MACE-MPA-0 (machine-learned potential) gives Cs3TaS2Se2 in Fmm2 (-1% biaxial strain in the (001) plane) a lowest Γ-point phonon frequency excluding acoustic modes (imaginary reported as negative) of 30.89 cm^-1.
OFR2 predicts that Mo5Ru in P4/mmm (on the lattice of Ta5Ru) has an electronic DOS in a window of about ±0.2 eV centered on the Fermi energy of 1.104 states/eV per atom.
r2SCAN+rVV10 predicts that Cu2Ag2SnSb in P4mm has a cell volume per atom of 17.9 Å^3/atom.
r2SCAN predicts that V3Mo2Pd intermetallic in P4/mmm has a D_calc of 8.703 g/cc, a ⟨d_NN⟩ of 2.617 angstrom, a lattice parameter a of 3.079 angstrom, a lattice parameter c of 9.077 angstrom and a ⟨d⟩ from the V site to its 14 NNs of 2.828 angstrom.
PBEsol gives Au2BaI2O4Sr3 in Cm a computed band-gap energy of 2.26 eV.
r2SCAN predicts that YAl2Ga2N5 (yttrium aluminum gallium nitride) in R3m (on the lattice of ScAl2Ga2N5) has a computed band-gap energy of 2.72 eV.
r2SCAN gives Ba2PtCu intermetallic in R3m an in-plane ρ_0 × λ (⊥ c) of 17.67 10⁻¹⁶ Ω m² and a (ρλ)_c of 21.95 10⁻¹⁶ Ω m².
PBEsol gives cotunnite strontium fluoride a Voigt–Reuss–Hill shear modulus of 25.60 GPa, a Young's modulus E in the Hill approximation of 68.52 GPa, a Poisson's ratio (Voigt–Reuss–Hill average) of 0.338, a longitudinal acoustic velocity (polycrystalline average) of 4.678 km/s and an aggregate shear-wave velocity V_S of 2.314 km/s. As measured, SrF2 (Fm-3m) has a shear modulus of 34.5 GPa, a Young's modulus of 89.91 GPa (single crystal) and a Poisson's ratio of 0.288 (260 K, Hill average of single-crystal elastic constants). As measured, SrF2 (fluorite, Fm-3m) has a longitudinal speed of sound of 5.435 km/s and a transverse speed of sound of 2.844 km/s (300 K, Hill average of single-crystal constants, ultrasonic pulse).
vdW-DF-C09 predicts that NaGaS2 (sodium gallium sulfide) in P-3m1 has a lowest Γ-point phonon frequency excluding acoustic modes (imaginary reported as negative) of 132.6 cm^-1.
PBEsol predicts that Cd2S2Se3Zn3 in Imm2 has a cell volume per atom of 23.2 Å^3/atom.
MACE-MPA-0 (machine-learned potential) gives InO3Sb in R3m (remark: without LO-TO splitting) a top zone-centre optical mode of 632 cm^-1.
PET-OMAD-S (machine-learned potential) gives As2In4NSb in R3m a lowest Γ-point phonon frequency excluding acoustic modes (imaginary reported as negative) of 29.64 cm^-1.
PBEsol gives SrRuCdH6 (strontium ruthenium cadmium hydride) in Cm (remark: doubtful: it relaxed to a cell whose proportions differ from the given one's by over 8%) a lowest Γ-point phonon frequency excluding acoustic modes (imaginary reported as negative) of 90.06 cm^-1, an orientationally averaged electronic relative permittivity ε_r,∞ of 5.560 and a long-wavelength refractive index n_∞ averaged over polarisation directions of 2.358.
PBEsol predicts that rocksalt strontium sulphide in Fm-3m has a lattice parameter a of 5.977 angstrom, a D_calc of 3.724 g/cc, a ⟨d_NN⟩ of 2.988 angstrom and a mean Sr–neighbor distance (6 nearest neighbors) of 2.988 angstrom. As measured, it has a = 6.02 Å (298 K) and a density of 3.7 g/cm³ (cubic, 288 K).
HISS+SOC predicts that InGaAl4P2As4 in Cm has a computed direct gap E_g,dir of 2.821 eV and a hole effective mass m_h* harmonically averaged over directions of 0.259 m₀.
r2SCAN gives SbTeY2 in P4/mmm a formation energy from the elements of -1.52 eV atom⁻¹.
r2SCAN+D3(BJ) predicts that Sc2ZnO4 (scandium zinc oxide) in R3m (at 12 GPa) has a cell volume per atom of 11.4 Å^3/atom.
PBEsol predicts that RuAl5 intermetallic in P-62m has a stiffness matrix element C33 of 251.4 GPa, a stiffness matrix element C44 of 55.44 GPa, a free-carrier plasma energy averaged over all directions of 4.039 eV, an in-plane Drude plasma frequency of 3.980 eV, an intraband plasma frequency ω_p (E ∥ c) of 4.153 eV and a directionally averaged resistivity–mean free path product of 16.78 10⁻¹⁶ Ω m².
PBEsol predicts that InAl3Sb4 in I-42m (-2% biaxial strain in the (100) plane) (remark: doubtful) has a static dielectric constant κ of 14.4.
r2SCAN predicts that CaLa2AgAl3Ge2 in Amm2 has an electronic DOS in a window of about ±0.2 eV centered on the Fermi energy of 0.435 states/eV per atom.
r2SCAN gives AsCd2CsKP in C2/m an average electron effective mass of 0.05 m₀.
MEAM (force field) predicts that Ti3Pt in Pm-3n (-1% biaxial strain in the (111) plane) has an E(ε) − E(0) of 1.720 meV atom⁻¹ and an average in-plane normal stress (+ tensile, − compressive) of -1.706 GPa.
r2SCAN predicts that Ge3Si in R3m (+1% biaxial strain in the (0001) plane) has a lattice strain Δd/d_0 of the (0001) planes of -0.321 %.
PET-OMat-S (machine-learned potential) predicts that AsGa4N3 in P-43m (remark: metallic, and in good metals electrons carry most of the heat; the lattice part leaves out scattering by electrons, so may be too high) has an average lattice thermal conductivity at room temperature of 24.07 W/m·K and a direction-averaged lattice contribution to the thermal conductivity at room temperature with every element isotopically pure of 24.64 W/m·K.